Task: estimate the PBE0-D3(BJ)//ωB97X-D3(BJ) result for gaseous SbH2(tBu) (name: (tert-butyl)dihydridoantimony) (remark: not checked against measurements; the ion is at best metastable).
Answer: adiabatic electron affinity -0.46 eV and anion vertical detachment energy 0.66 eV

Q: What does PBEsol give for B1 MgO with 4 substitutional Be on the Mg sublattice per 16-formula-unit supercell (one SQS realization, zero-stress geometry, s.g. P1, a ≤ b ≤ c in pseudocubic notation) (remark: not checked against measurements)?
A: The lattice constant a is 4.163 Å, the lattice constant b is 4.168 Å, the lattice constant c is 4.197 Å, the volume per formula unit is 18.19 Å³ and the largest deviation of a cell angle from 90° is 1.4 degrees.

Task: estimate the HSE06 result for O-deficient site (V_O) with 2 F added, close to the a-Al₂O₃/a-InGaZnO₄ interface (2.0 Å deep in a-Al₂O₃, measured from interface 1) (remark: one site in one model).
Answer: net spin moment (charge state 0) 0.00 μB

Q: What does r2SCAN give for migration of the Al self-interstitial along the Σ5 (310)[001] STGB in CsCl-type IrAl (remark: not checked against measurements)?
A: The migration barrier (along [001]) is 1.30 eV.

Task: estimate the HSE06 ΔSCF on r2SCAN geometries result for Zn on the Ga site paired with substitutional Hf on the In site (Zn(Ga)–Hf(In)) in indium gallium zinc oxide (InGaZnO₄) [P2/m] (Ga and Zn ordered in rows, charge 0, on the In site with 6 O at 2.17 to 2.23 Å, atom: Zn with 5 O at 1.99 to 2.15 Å, part of the defect) (remark: such values missed their lab check, which had only other elements).
Answer: core-level Zn 2p binding-energy shift (relative to the perfect crystal) -0.29 eV

Task: estimate the r2SCAN-D4//PBE0-D3(BJ) result for the gas-phase reaction PbI2 → PbI + I (remark: spin-orbit coupling is treated only roughly).
Answer: bond dissociation enthalpy at 298 K 220.3 kJ/mol

Q: What does PBEsol ΔSCF on r2SCAN+rVV10 geometries give for a C atom (bonded to H, C and N; one of 2 alike) of intact adsorbed imidazole on dried amorphous SiO2, with strained, exposed Si and 1.4 free OH per nm² (coverage 0.69 per nm²) (remark: not checked against measurements; one small patch, and a learned potential made the glass; the surface is metastable, as it has a lower form)?
A: The core-level C 1s binding-energy shift (relative to C bonded to H, C and N in gaseous imidazole, 1.37 and 1.37 Å from its heavy neighbours) is 1.72 eV.

Q: What does ωB97M-V//ωB97X-D3(BJ) give for the gas-phase dissociative electron attachment e⁻ + BMeF → BMe + F⁻ (remark: not checked against measurements)?
A: The thermochemical threshold energy at 0 K is 2.54 eV.

Q: What does PBEsol give for B-doped layered hexagonal GaN (16.7% of cation sites, layers held flat) (epitaxially strained to the (0001) plane of the wurtzite phase at -2% biaxial strain, single Ga₄₀B₈N₄₈ SQS) (remark: not checked against measurements)?
A: The energy relative to the wurtzite film is 445.7 meV per formula unit.

Task: estimate the transition-state theory on optB88-vdW//r2SCAN+rVV10 result for the reaction MoCl5 → MoCl4* + Cl* at a full inhibitor layer of dichlorodimethylsilane (bound by SiMe2Cl2 → SiC2H6* + 2 Cl*; 2.0 per nm²), less one molecule per cell, on clean (110) facet of W (1.48 nm² periodic slab, gas held at 10 Pa) (remark: not checked against measurements; from a constrained structure, not a true saddle; the inhibitors move aside, over an unknown barrier; with estimated vibrations).
Answer: log10 of the rate constant of the reaction from the adsorbed state in s⁻¹ (400 °C) 10.0

Q: What does r2SCAN give for an O atom (bonded to 3 In; to 4 In without the defect; 2.57 Å from the defect) at an O vacancy holding two H (charge +2; as one H on metal and a hydroxyl; the missing O was bonded to 3 In; nearest metals In at 1.8 Å, In at 2.5 Å, In at 2.7 Å, Zn at 3.3 Å and In at 3.5 Å) in amorphous In-Ga-Zn-O (In:Ga:Zn = 3:1:1) (remark: such values missed their lab check; a learned potential made the glass)?
A: The quadrupole coupling C_Q of ¹⁷O is 3.10 MHz and the field-gradient asymmetry η is 0.77.

Q: What does LDA on r2SCAN+rVV10 geometries give for a free-standing (001) film of 4 cation layers cut from monoclinic (P21/c) HfO2 (in-plane lattice relaxed, with areas as cut, bare) (remark: not checked against measurements; the film left that phase as it relaxed, and what it became depends on the search)?
A: The excess energy per surface area (mean of both faces, relative to the crystal) is 1.325 J/m², the energy relative to the bulk monoclinic (P21/c) phase is 545.3 meV per cation and the magnitude of the difference between its faces' vacuum levels is 0.00 eV.

Q: What does rev-vdW-DF2//r2SCAN+rVV10 give for the reaction Al* + F* + HNMe2(g) → Al(NMe2)* + HF(g) at a top Al atom (originally bonded to 5 F) on (112̄0) facet of α-AlF₃ (1.39 nm² slab cell) (remark: not checked against measurements)?
A: The reaction energy of the ligand's uptake is 0.62 eV.

Task: estimate the r2SCAN+rVV10 result for P21/c-ZrO₂ (+2% biaxial strain relative to the polar phase's (001) plane, lowest-energy orientation for this phase) (remark: not checked against measurements).
Answer: energy relative to the polar Pca21 film -64.8 meV per formula unit

Task: estimate the r2SCAN + spin-orbit coupling result for RhPb [P6/mmm] (remark: not checked against measurements; the lattice has imaginary phonons at 295 K in one or more functionals).
Answer: ballistic conductance per area (across the (0001) plane) 0.838 ×10¹⁵ S/m², ballistic conductance per area (across the (10-10) plane) 0.216 ×10¹⁵ S/m², ballistic conductance per area (across the (11-20) plane) 0.221 ×10¹⁵ S/m², ballistic conductance per area (across the (10-11) plane) 0.636 ×10¹⁵ S/m² and ballistic conductance per area (mean over all planes) 0.474 ×10¹⁵ S/m²

Q: What does r2SCAN with a full core hole give for an O atom (neighbours In at 2.08 Å (which has 5 O), In at 2.14 Å (6 O), In at 2.18 Å (6 O), In at 2.41 Å (6 O)) in glassy In₂O₃ (non-defective cell, melt-quench realization 1, spectrum broadened by 1 eV, photon energies calibrated using the experimental ZnO peak) (remark: such values missed their lab check; a learned potential made the glass)?
A: The onset of the O K-edge absorption (where the cross-section reaches 0.25 Mb) is 531.92 eV, the centroid of the O K-edge absorption (over 528 to 548 eV) is 537.64 eV, the peak energy of the O K-edge absorption (1st of 2 peaks) is 533.9 eV and the peak energy of the O K-edge absorption (2nd of 2 peaks) is 538.7 eV.

Task: estimate the ωB97M-V//ωB97X-D3(BJ) result for gaseous FeI2(CO)4 (name: tetracarbonyldiiodoiron).
Answer: change in the cation's energy on relaxing from the neutral's geometry (the cation is rearranged) -0.73 eV and change in the anion's energy on relaxing from the neutral's geometry -0.63 eV

Task: estimate the r2SCAN+rVV10//rev-vdW-DF2 result for SiI₂N(C(CH₃)(NCH₃))(CH₃)* → Me-amd* + SiI₂* on Si-terminated IrSi(011) (b < a < c) (Me-amd: N,N'-dimethylacetamidinate) (remark: not checked against measurements).
Answer: reaction energy (each species adsorbed separately) -0.48 eV

Q: What does RPBE//r2SCAN+rVV10 give for the reaction N-WF5* + NH3 → N-WF4(NH2)* + HF (co-reactant's ligand exchange; following N-H* + WF6 → N-WF5* + HF; the grafted W is bonded to one N of the surface; one surface proton has also moved) on beta-Si₃N₄ (0001) surface, 6.0 NH₂/nm² + 6.0 NH/nm² (in-plane supercell area 1.50 nm²) (remark: not checked against measurements)?
A: The adsorption energy before reaction (negative if bound) is 0.07 eV, the reaction energy (from the separated reactants to the separated products) is 0.85 eV, the reaction energy (from the separated reactants to the separated products, at the best site found) is 0.95 eV, the reaction energy (from the separated reactants to the adsorbed products, before desorption) is 0.63 eV and the desorption energy of the gaseous product is 0.21 eV.

Task: estimate the r2SCAN+rVV10 result for the reaction O-[C3H9Si]* + MoCl5 → O-MoCl4* + [C3H9Si]Cl at a full inhibitor layer of (dimethylamino)trimethylsilane (bound by SiMe3(NMe2) + H* → SiC3H9* + C2H7N; 2.7 per nm²), less one molecule per cell, on amorphous WO₃ with 4.1 OH/nm² (model of the native oxide on W) (in-plane cell area 1.46 nm²) (remark: not checked against measurements; an unconfirmed saddle; one patch of a glass that a learned potential made).
Answer: transition-state energy (relative to the separated reactants) 1.72 eV and activation barrier (from the adsorbed state) 2.60 eV

Q: What does r2SCAN-D4//ωB97X-D3(BJ) give for the gas-phase dissociative electron attachment e⁻ + Ga(SiCl3)Cl2 → Ga(SiCl3)Cl + Cl⁻ (remark: not checked against measurements)?
A: The thermochemical threshold energy at 0 K is 0.58 eV.

Task: estimate the r2SCAN + transition-state theory result for oxygen vacancy in 4:2:3 amorphous In-Ga-Zn oxide (In:Ga:Zn cation ratio) (number of atoms: 168, sample index: 5) (remark: a learned potential made the glass; not checked against measurements).
Answer: log10 of the defect's diffusivity in cm²/s (at 100 °C, Fermi level at the conduction band minimum, with trapping at charge 0) -20.8, log10 of the defect's diffusivity in cm²/s (at 200 °C, Fermi level at the conduction band minimum, with trapping at charge 0) -16.8, log10 of the defect's diffusivity in cm²/s (at 300 °C, Fermi level at the conduction band minimum, with trapping at charge 0) -14.1 and log10 of the defect's diffusivity in cm²/s (at 400 °C, Fermi level at the conduction band minimum, with trapping at charge 0) -12.2

Q: What does r2SCAN+rVV10 give for the reaction SiCl2(g) → SiCl2* (addition to dangling bonds; the Si atom bridges the two sites) at the two atoms of one dimer (bare Ge and bare Ge) on otherwise chlorine-covered germanium (001)-(2×1) surface (in-plane supercell area 2.56 nm²)?
A: The length of the new Si-Ge bond in the product (shorter of two) is 2.37 Å and the length of the new Si-Ge bond in the product (longer of two) is 2.37 Å.

Q: What does scalar-relativistic r2SCAN give for the isolated neutral Mn–Sn diatomic system (lowest-energy spin-unrestricted solution found)?
A: The net number of unpaired spins (0.8 Å apart) is 1, the net number of unpaired spins (1 Å apart) is 5, the net number of unpaired spins (1.2 Å apart) is 3, the net number of unpaired spins (1.5 Å apart) is 5 and the net number of unpaired spins (1.6 Å apart) is 5.

Q: What does PBE0-D3(BJ)//ωB97X-D3(BJ) give for the Lu(OH)⁺ + OH⁻ channel in the electron-impact ion-pair dissociation of gas-phase Lu(OH)₂ (remark: not checked against measurements)?
A: The thermochemical threshold energy at 0 K is 9.44 eV.

Task: estimate the rev-vdW-DF2 result for a substitutional Mg impurity at a lattice site 4.6 Å beneath the (100) surface of Mo (remark: this method missed its lab check on pure metals; run without spin, though it may be magnetic).
Answer: substitution energy (Mg taken from solid Mg, Mo returned to solid Mo) 1.25 eV

Q: What does DD-PBE0 on HSE06 geometries give for substitutional B paired with substitutional Au (B(Si)–Au(Si)) in diamond cubic elemental silicon [Fd3̄m] (charge +1, spin 1/2, about C3v symmetry, nucleus: Si with 1 B at 2.06 Å and 3 Si at 2.38 to 2.39 Å, 2.06 Å from the atom with the most spin, mean of 3 alike) (remark: sensitive to the k-mesh)?
A: The net spin on the atom (in its Voronoi cell) is 0.016 electrons.

Task: estimate the r2SCAN-D4/SMD//B3LYP-D4 with no outer waters result for the reaction [Ru(H₂O)₆]³⁺ + C₂H₄N₄ ⇌ [Ru(C₂H₄N₄)(H₂O)₅]³⁺ + H₂O in aqueous solution (ligand, in any protonation state: 3-amino-1,2,4-triazole) (remark: the same calculation in ωB97M-V/SMD missed its lab check; the method's mean absolute error on like measurements is 8.8 log units).
Answer: log10 of the binding constant at 25 °C 13.5

Q: What does r2SCAN give for H_i at the C-terminated core of the 90° Shockley partial of a basal-plane dislocation in carborundum (SiC) [P6₃mc] (4H polytype, Burgers vector 1/3⟨1-100⟩, line along ⟨11-20⟩, glide plane (0001), core structure: glide set, with the single-period reconstruction, one defect per 12.3 Å of line)?
A: The distance from H to its nearest atom (at the core, charge 0) is 1.09 Å, the Löwdin charge of H (at the core, charge 0) is 0.17 e, the Hirshfeld moment of H (at the core, charge 0) is 0.02 μB, the distance of its best site from the core's centre (charge 0) is 2.7 Å and the excess Voronoi volume of its best site in the clean core (charge 0) is -0.5 %.

Task: estimate the PBE0-D3(BJ)//ωB97X-D3(BJ) result for gaseous WOS⁻ (quartet, anion of: oxosulfidotungsten) (remark: the doublet is spin-contaminated, so the true gap may differ much).
Answer: electronic energy of the doublet relative to the quartet 0.23 eV

Task: estimate the ωB97M-V//ωB97X-D3(BJ) result for Mo(CO)₂(PF₃)⁻ formation through loss of neutral CO in DEA to gaseous Mo(CO)₃(PF₃) (remark: not checked against measurements).
Answer: thermochemical threshold energy at 0 K 0.18 eV

Task: estimate the r2SCAN+rVV10//rev-vdW-DF2 result for the Ru(CH₂CHCHCH₂)(CO)* fragmentation step giving Ru(CO)* + CH₂CHCHCH₂* on an Ru(0001) slab (remark: this method puts whole depositions too far uphill).
Answer: reaction energy (each species adsorbed separately) 0.13 eV